- Zn₂InN [P1]: r²SCAN mass per unit volume 7.10 g/cm^3, E_compound − E_competing phases 54 meV atom⁻¹, cohesive energy 2.53 eV atom⁻¹, total density of states (TDOS) at E_F 0.12 per eV per atom
- antifluorite Be₂C: r²SCAN mass per unit volume 2.46 g/cm^3, E_compound − E_competing phases -273 meV atom⁻¹, cohesive energy 5.35 eV atom⁻¹ [lab value: density = 2.44 g/cm³ (given as specific gravity), cohesive energy = 5.12 eV per atom (cubic, atomization energy from thermochemical data at 298 K)]
- Ba₃Fe₃CrW₃O₁₈ [P3]: r2SCAN+U mass per unit volume 6.49 g/cm^3, E_compound − E_competing phases 169 meV atom⁻¹
- Y8Si [P-3m1]: r²SCAN mass per unit volume 4.27 g/cm^3, E_compound − E_competing phases 145 meV atom⁻¹, cohesive energy 4.27 eV atom⁻¹, total density of states (TDOS) at E_F 0.85 per eV per atom
- GeV₂S₄ [Fd-3m]: r²SCAN mass per unit volume 3.88 g/cm^3, E_compound − E_competing phases 54 meV atom⁻¹, cohesive energy 4.51 eV atom⁻¹
- Ti₇Mn₈Sn₅ [I4/m]: r²SCAN mass per unit volume 6.80 g/cm^3, E_compound − E_competing phases 4 meV atom⁻¹, cohesive energy 4.00 eV atom⁻¹, total density of states (TDOS) at E_F 0.44 per eV per atom
- wurtzite GaSb: r2SCAN+rVV10 mass per unit volume 5.60 g/cm^3, cohesive energy 3.11 eV atom⁻¹ [lab value: GaSb (F-43m): cohesive energy = 139 kcal/mol (four-coordinate structure); GaSb (zincblende, F-43m): density = 5.614 g/cm³]
- TiVO₄ [P2/m]: r2SCAN+U mass per unit volume 3.99 g/cm^3, E_compound − E_competing phases 27 meV atom⁻¹
- NiGaO₃ [Pnma]: r2SCAN+U mass per unit volume 5.81 g/cm^3, E_compound − E_competing phases 57 meV atom⁻¹, total density of states (TDOS) at E_F 0.03 per eV per atom
- Mn₂NCl [Pna2₁]: r2SCAN+U+rVV10 mass per unit volume 3.73 g/cm^3
- Ag₂Zn₂O₅ [Pna2₁]: r2SCAN+rVV10 mass per unit volume 6.86 g/cm^3, E_compound − E_competing phases 76 meV atom⁻¹, cohesive energy 3.42 eV atom⁻¹
- Cr2Ga3Si [P2]: r²SCAN mass per unit volume 6.06 g/cm^3, E_compound − E_competing phases 89 meV atom⁻¹, cohesive energy 3.42 eV atom⁻¹, total density of states (TDOS) at E_F 0.21 per eV per atom
- RbVF₃ [P6₃cm]: r2SCAN+U mass per unit volume 3.81 g/cm^3
- Ba2NiGe2P5 [P1]: r²SCAN mass per unit volume 4.47 g/cm^3, E_compound − E_competing phases 79 meV atom⁻¹, cohesive energy 3.99 eV atom⁻¹, total density of states (TDOS) at E_F 0.26 per eV per atom
- Sc3O4 [C2/c]: r²SCAN mass per unit volume 3.77 g/cm^3, E_compound − E_competing phases 88 meV atom⁻¹, cohesive energy 6.94 eV atom⁻¹
- InMoN₂ [C2/m], treated as non-magnetic: r²SCAN mass per unit volume 7.89 g/cm^3, cohesive energy 4.71 eV atom⁻¹, total density of states (TDOS) at E_F 0.095 per eV per atom
- Zr₃Sb₂O₁₀ [Pc]: r²SCAN mass per unit volume 6.09 g/cm^3, E_compound − E_competing phases 67 meV atom⁻¹, cohesive energy 6.15 eV atom⁻¹
- Y₂CuFeO₅ [P31m]: r2SCAN+U mass per unit volume 5.06 g/cm^3, E_compound − E_competing phases 27 meV atom⁻¹
- LiY [P-3m1]: r²SCAN mass per unit volume 2.76 g/cm^3, E_compound − E_competing phases 105 meV atom⁻¹, cohesive energy 2.74 eV atom⁻¹, total density of states (TDOS) at E_F 0.35 per eV per atom
- TiV₈ [P-3m1]: GGA-PBEsol mass per unit volume 6.31 g/cm^3, E_compound − E_competing phases 34 meV atom⁻¹, total density of states (TDOS) at E_F 1.77 per eV per atom
- TiO₂ [P-31m]: r2SCAN+U+rVV10 mass per unit volume 4.35 g/cm^3 [lab value: TiO2 (rutile, P42/mnm): density = 4.2 g/cm³]
- Ca₂CuSe₃ [Pnma]: r²SCAN mass per unit volume 4.42 g/cm^3, E_compound − E_competing phases 126 meV atom⁻¹, cohesive energy 4.10 eV atom⁻¹, total density of states (TDOS) at E_F 0.57 per eV per atom
- LiMgH₃ [R3c]: r²SCAN mass per unit volume 1.22 g/cm^3, E_compound − E_competing phases 9 meV atom⁻¹, cohesive energy 2.40 eV atom⁻¹
- Au₂S [Pn-3m]: r2SCAN+rVV10 mass per unit volume 9.78 g/cm^3, cohesive energy 3.60 eV atom⁻¹ [lab value: density = 11 g/cm³ (cubic, 298 K)]
- LaMnHfO5 [Pbam]: r2SCAN+U mass per unit volume 7.09 g/cm^3, E_compound − E_competing phases 64 meV atom⁻¹
- Ni₃VO₅ [P2/m]: r2SCAN+U mass per unit volume 5.69 g/cm^3, E_compound − E_competing phases 29 meV atom⁻¹
- Ca2MgBe6Al3P9 [P63]: r²SCAN mass per unit volume 2.40 g/cm^3, E_compound − E_competing phases 107 meV atom⁻¹, cohesive energy 3.98 eV atom⁻¹
- CoSbO₂(PO₄) [I4₁/amd]: r2SCAN+U+rVV10 mass per unit volume 5.11 g/cm^3, E_compound − E_competing phases 120 meV atom⁻¹
- Mn₂Rh₃O₈H [R-3m]: r²SCAN mass per unit volume 6.49 g/cm^3, E_compound − E_competing phases 37 meV atom⁻¹, cohesive energy 4.75 eV atom⁻¹
- Nb₃Ag₅ [C2/m]: r²SCAN mass per unit volume 9.62 g/cm^3, E_compound − E_competing phases 21 meV atom⁻¹, cohesive energy 4.18 eV atom⁻¹, total density of states (TDOS) at E_F 0.69 per eV per atom
- Bi2MoO5 [Cmmm]: r2SCAN+rVV10 mass per unit volume 7.45 g/cm^3, E_compound − E_competing phases 229 meV atom⁻¹, cohesive energy 4.66 eV atom⁻¹, total density of states (TDOS) at E_F 0.16 per eV per atom
- Co₃RhSi₂ [P-3m1]: r²SCAN mass per unit volume 8.15 g/cm^3, E_compound − E_competing phases 59 meV atom⁻¹, cohesive energy 5.22 eV atom⁻¹, total density of states (TDOS) at E_F 0.29 per eV per atom